Calculated properties

titanium nickel silicide (Ti2NiSi6) (I4/mmm)
functional: LAK
remark: doubtful: it includes the strain energy of another functional's geometry
ΔEf: -0.24 eV atom⁻¹

zirconium selenide (ZrSe2) (P2_1/c)
functional: r2SCAN meta-GGA
ΔEf: -1.47 eV atom⁻¹

Ba2SbVO6 (P4/mmm), in the ferromagnetic phase
functional: LAK
remark: doubtful: it includes the strain energy of another functional's geometry
ΔEf: -2.61 eV atom⁻¹

In3GaNSb3 (Pmm2)
functional: DFT-LDA
remark: doubtful: it includes the strain energy of another functional's geometry
ΔEf: 0.09 eV atom⁻¹

vanadium aluminum gallium oxide (V2AlGaO6) (R3)
functional: DFT (PBEsol)
ΔEf: -2.40 eV atom⁻¹

Ge2ZrTiO6 (P4mm)
functional: DFT-LDA
ΔEf: -2.55 eV atom⁻¹

Na6CSe (P-6m2)
functional: DFT-LDA
ΔEf: 0.20 eV atom⁻¹

intermetallic MnFeCo6 (P4/mmm)
functional: MACE-MPA-0 (machine-learned potential)
ΔEf: 0.02 eV atom⁻¹

Pb2HfNbO6 (P4/mmm)
functional: DFT (PBEsol)
ΔEf: -2.34 eV atom⁻¹

CdAlS2Cl (P2/m)
functional: DFT-LDA
ΔEf: -0.86 eV atom⁻¹

lanthanum lutetium oxide (LaLuO3) (P3m1)
functional: revPBE
remark: doubtful: it includes the strain energy of another functional's geometry
ΔEf: -3.17 eV atom⁻¹

MoCrC2S2 (P2/m)
functional: PET-OMat-S (machine-learned potential)
ΔEf: 0.52 eV atom⁻¹

strontium hafnium lead oxide (Sr2HfPbO6) (Fm-3m)
functional: LAK
ΔEf: -2.81 eV atom⁻¹

ScSbSeTe2, sheet
functional: WC
remark: doubtful: it includes the strain energy of another functional's geometry
ΔEf: -0.71 eV atom⁻¹

Sn3C2Ge (P3m1)
functional: MACE-MPA-0 (machine-learned potential)
ΔEf: 0.65 eV atom⁻¹

B2NSb (P-6m2)
functional: DFT-LDA
ΔEf: 1.55 eV atom⁻¹

α-Si3N4 (P31c)
functional: vdW-DF-cx
remark: doubtful: it includes the strain energy of another functional's geometry
ΔEf: -1.35 eV atom⁻¹
measured: formation enthalpy -828.9 kJ/mol (α)

Mo2Rh (Fm-3m)
functional: MACE-MPA-0 (machine-learned potential)
ΔEf: 0.74 eV atom⁻¹

1T-CrSe2
functional: rev-vdW-DF2
ΔEf: -0.44 eV atom⁻¹

zirconium molybdenum titanium oxide (ZrMoTi2O8) (C222)
functional: revPBE
remark: doubtful: it includes the strain energy of another functional's geometry
ΔEf: -2.67 eV atom⁻¹

magnesium cadmium zinc oxide (Mg2CdZnO4) (P3m1), P3m1 ordering, 30% unlike pairs
functional: PBE+D3(BJ)
remark: doubtful: it includes the strain energy of another functional's geometry
ΔEf: -1.97 eV atom⁻¹

intermetallic Ir2NiAgAl4 (Cmmm)
functional: SevenNet-0 (machine-learned potential)
ΔEf: -0.68 eV atom⁻¹

indium gallium aluminum antimonide (InGaAlSb3) (P6_3mc)
functional: r2SCAN meta-GGA
ΔEf: -0.21 eV atom⁻¹

rubidium cobalt titanium fluoride (RbCoTiF7) (Cmcm)
functional: PBE+U
ΔEf: -3.19 eV atom⁻¹

SnHg2Se2Te (P3m1)
functional: rev-vdW-DF2
ΔEf: -0.19 eV atom⁻¹

intermetallic TiW5 (Cmmm)
functional: SevenNet-l3i5 (machine-learned potential)
ΔEf: -0.06 eV atom⁻¹

hexagonal GaTe
functional: r2SCAN+D3(BJ)-ATM
ΔEf: -0.42 eV atom⁻¹
measured: GaTe (C2/m): formation enthalpy -78 kJ/mol, or -0.40421 eV/atom (298 K, calorimetry)

zirconium hafnium oxide (ZrHfO4) (I-4m2)
functional: r2SCAN+rVV10
ΔEf: -3.86 eV atom⁻¹

BaHg2PAs (P4mm)
functional: r2SCAN meta-GGA
ΔEf: -0.36 eV atom⁻¹

Zn4Te3Se (Pm-3m)
functional: DFT (PBEsol)
ΔEf: -0.20 eV atom⁻¹

lithium tantalum oxide (LiTaO3) (Amm2)
functional: SevenNet-l3i5 (machine-learned potential)
ΔEf: -2.62 eV atom⁻¹
measured: LiTaO3 (hexagonal, R3c): formation enthalpy -1419.2 kJ/mol, or -2.9418 eV/atom (298 K)

bismuth aluminum oxide (BiAl3O6) (R3)
functional: PBE+D3(BJ)
remark: doubtful: it includes the strain energy of another functional's geometry
ΔEf: -2.46 eV atom⁻¹